La2AgGa2 (P4/mbm) by MS-B86bl (remark: doubtful: it includes the strain energy of another functional's geometry) => formation energy -0.5 eV/atom
Ca3SiO5 (P63mc), F substituting for O (site 3 of 3), 1 in 20 by WC => calculated widest gap near the Fermi level 2.147 eV, calculated gap between filled and empty levels 0.308 eV